the reaction HCN* → CN* + H* on Si-terminated Mo3Si(110) precovered with 17.7 Si per nm², 1.35 nm² cell | RPBE//rev-vdW-DF2 (remark: not checked against measurements; the surface itself rearranges; the layer rearranges into a lower form than its reference; the search may have missed a lower arrangement of the layer) | reaction energy (each species adsorbed separately): 0.69 eV
otherwise clean Ge(001)-2×1, reaction GeCl3* → GeCl2* + Cl* (decomposition of an adsorbed fragment; the group's Cl moves to a surface Ge atom that is two bonds from its site, and its Ge atom bonds to a surface Ge atom that is two bonds from its site) at the two atoms of one dimer (Ge-GeCl3 and Ge-Cl), 2.56 nm² cell | r2SCAN+rVV10 (remark: not checked against measurements; a state with two lone dangling bonds may have a lower, spin-polarized form; other bonds change too) | reaction energy: -0.13 eV
the reaction CH3CH2I* → CH2CH2I* + H* on Mo(110) precovered with 10.7 F per nm², 1.12 nm² cell | r2SCAN+rVV10//rev-vdW-DF2 (remark: not checked against measurements; the layer rearranges into a higher form than its reference, and a lower one may exist; an adsorbed state may be short-lived; the layer has a lower arrangement that the search missed) | reaction energy (each species adsorbed separately): -0.12 eV
reaction Rh(CH2CHCHCH2)(Cp)* → Rh(Cp)* + CH2CHCHCH2* on Rh(100) | rev-vdW-DF2 (remark: this method puts whole depositions too far uphill; an adsorbate's ring lies on the surface, and has nearly left its metal) | reaction energy (each species adsorbed separately): -0.45 eV
cyclo[CH(SiH2)CHCHCHCH]* → Cp(ads) + SiH2* on the Si/Ti-terminated (0001) surface of Ti5Si3 | optB88-vdW//rev-vdW-DF2 (remark: not checked against measurements; the program warned about an electronic state) | reaction energy (each species adsorbed separately): -0.94 eV
*CHCHCCHCO → *CHCHCCHC + *O over Ir(100) | rev-vdW-DF2 (remark: not checked against measurements) | reaction energy (each species adsorbed separately): 0.20 eV
α-cristobalite SiO2(101) with 4.9 single silanols per nm², reaction O-V(NEtMe)3* → O-V(NEtMe)(NMeCHMe)* + HNEtMe (hydrogen transfer between ligands; following O-H* + V(NEtMe)4 → O-V(NEtMe)3* + HNEtMe; the grafted V is bonded to one O of the surface), 1.63 nm² cell | rev-vdW-DF2//r2SCAN+rVV10 (remark: not checked against measurements) | reaction energy (to the separated products): 1.75 eV | reaction energy (to the separated products, at the best site found): 1.64 eV | reaction energy (to the adsorbed products, before desorption): 0.87 eV | desorption energy of the gaseous product: 0.88 eV
the reaction N2H4* → 2 NH2* on Ru(0001) precovered with 2.0 CH2CHCHCH2 per nm², 1.02 nm² cell | optB88-vdW//rev-vdW-DF2 (remark: not checked against measurements) | reaction energy (each species adsorbed separately): -1.91 eV
reaction HfF4* + SiI3* → HfF3* + SiFI3* on HfSi(210) with Si termination (axis convention b < c < a) | rev-vdW-DF2 (remark: this method puts whole depositions too far uphill; an adsorbate has partly split) | reaction energy (each species adsorbed separately): 0.99 eV
clean Sc2O3(111) slab with the bixbyite structure, ligand transfer O* + SO2Cl2 → O-SO2Cl* + Cl*, which hands Cl to a top Sc atom (originally bonded to 5 O), 1.67 nm² cell | r2SCAN+rVV10 (remark: not checked against measurements; the ligand ends on another atom) | reaction energy (from the separated reactants to the product): -3.30 eV | reaction energy (from the separated reactants to the product, at the best site found): -3.60 eV
the reaction AlCl2* + CuI* → AlCl2I* + Cu* on Al/Cu-terminated θ-CuAl2(101) | RPBE//rev-vdW-DF2 (remark: this method puts whole depositions too far uphill) | reaction energy (each species adsorbed separately): 0.02 eV
SiBrI* → SiI* + Br* on the Si/Ti-terminated C54-TiSi2(131) surface (lattice parameters a < b < c) | rev-vdW-DF2 (remark: not checked against measurements; a bond is so stretched that an adsorbate may be little more than its pieces) | reaction energy (each species adsorbed separately): -0.53 eV
amorphous Zn2SiO4, reaction Si-O + H2 → Si-H + H-O of one molecule with one Si-O bond, at one 1.61 Å bond picked as typical, with the attacked Si bonded to 4 O, and the leaving O to 1 Si and 2 Zn at angles of 118° and 148° to the bond | rev-vdW-DF2 on r2SCAN+rVV10 geometries (remark: the same calculation in r2SCAN+rVV10 missed its lab check on reaction energies; a learned potential made the glass; the search is unsure in glasses with a metal; reducing the cations instead may be far more favourable; the attacked bond doesn't fully break) | reaction energy (from the free gas and the empty glass, negative if favourable): 1.23 eV
SiH4(a) → SiH3(a) + H(a) on Si-terminated TaSi2(10-12) predosed to a coverage of 7.9 Br atoms/nm², 1.53 nm² cell | rev-vdW-DF2 (remark: not checked against measurements; the surface itself rearranges; it may split as it lands; an adsorbed state may be short-lived; the layer has a lower arrangement that the search missed; may include a further rebuilding of the surface) | reaction energy (each species adsorbed separately): 0.57 eV
the reaction Al(CH3CH(CH2)CH3)2Cl* → Al(CH3CH(CH2)CH3)2* + Cl* on Al/Ru-terminated RuAl(110) | RPBE//rev-vdW-DF2 (remark: this method puts whole depositions too far uphill) | reaction energy (each species adsorbed separately): 0.05 eV
Co(CO)3(NO)(a) → Co(CO)3(a) + NO(a), CoSi2(110), Co/Si termination | rev-vdW-DF2 (remark: this method puts whole depositions too far uphill; a bond is so stretched that an adsorbate may be little more than its pieces; a ligand is bound by another atom than usual) | reaction energy (each species adsorbed separately): -0.41 eV
CH2CN(a) → CH2(a) + CN(a), NiSi(111), Ni/Si termination | RPBE//rev-vdW-DF2 (remark: not checked against measurements) | reaction energy (each species adsorbed separately): 0.40 eV
clean Si(001)-(2×1) with a top layer of Sb, reaction 2 Sb (top layer) → Sb2(g) + a dimer vacancy (desorption of a group V dimer) at the two atoms of one dimer (bare Sb and bare Sb), 2.36 nm² cell | r2SCAN+rVV10 (remark: not checked against measurements; for the first to leave a perfect terrace) | reaction energy (to the separated products): 4.97 eV
fluorinated (10-10)-oriented wurtzite ZnO, fluorine areal density 11.9×10¹⁴ cm⁻², ligand transfer F* + B(NMe2)3 → NMe2* + BF(NMe2)2, which hands NMe2 to a top Zn atom (originally bonded to 4 F and 1 O), 1.34 nm² cell | ωB97M-V//r2SCAN+rVV10 (remark: not checked against measurements; the surface is metastable, as it has a lower form) | reaction energy (from the separated reactants to the separated products, in the surface's lowest form found): -0.79 eV
the reaction CH3C(CH3)NCHCH* → CH3CCH3* + CHCHN* on Al-terminated NiAl(100) | RPBE//rev-vdW-DF2 (remark: not checked against measurements) | reaction energy (each species adsorbed separately): -0.65 eV
amorphous SiO2 with one OH group to six Si (modelled as Si36O75H6), reaction Si-OH + CH3OH → Si-OCH3 + H2O of one molecule with one Si-OH bond, at one 1.62 Å bond picked for a low product, with the attacked Si bonded to 4 O, and the leaving O to 1 H and 1 Si at an angle of 115° to the bond | rev-vdW-DF2 on r2SCAN+rVV10 geometries (remark: the same calculation in r2SCAN+rVV10 missed its lab check on reaction energies; the glass is a bond-switching model) | reaction energy (from the free gas and the empty glass, with the by-product removed to the gas, negative if favourable): -0.19 eV
bare GaN(10-10), etch step *NH2 + *NH → *N + NH3(g) (NH3 forming from NH2 and a neighbouring NH; once the site has reacted with 3 HBr), 0.99 nm² cell | HSE06-D3(BJ)//r2SCAN+rVV10 (remark: not checked against measurements; other bonds change too; the initial surface may have a lower form) | reaction energy (to the separated products, at the best site found): 3.38 eV
the reaction MoBr4* + SiI3* → MoBr3* + SiBrI3* on Si-terminated hexagonal MoSi2(10-11) | r2SCAN+rVV10//rev-vdW-DF2 (remark: this method puts whole depositions too far uphill; the surface itself rearranges; an adsorbate has partly split) | reaction energy (each species adsorbed separately): 1.13 eV
bare m-WO3(001), reaction N2H4 → NHNH2* + H* (dissociative adsorption), 1.08 nm² cell | r2SCAN+rVV10 (remark: not checked against measurements; charge probably enters the slab's conduction band, so it's sensitive to the k-mesh and method) | reaction energy (from the separated reactants to the product): -0.67 eV